Calculated properties

Compound; Case; Method; Remark; Result
gaseous 1,1-dimethylhydrazine (Me2NNH2); "C atom (bonded to 3 H and N; one of 2 alike), isolated molecule"; r2SCAN+rVV10; -; "minimum C–H bond length 1.09 Å; distance from C to its farthest bonded H neighbor 1.11 Å; interatomic distance between bonded C and N atoms 1.45 Å"
bare (110)-oriented tungsten surface; "C atom (in C5H15N2Si; bonded to 3 H and N; one of 4 alike) of reacted SiMe2(NMe2)2 (split into C5H15N2Si (on W) and CH3 (on W)), coverage 0.88 × 10¹⁴ cm⁻²"; r2SCAN+rVV10; other products may be lower; "minimum C–H bond length 1.09 Å; distance from C to its farthest bonded H neighbor 1.10 Å; interatomic distance between bonded C and N atoms 1.45 Å; Δz above the uppermost heavy atom of the adsorbate-free surface 5.0 Å"